Compound  Space group  Functional  Magnetic moment [μB/atom]
rhombohedral Bi6PuO12  R-3, no. 148  r2SCAN  0.00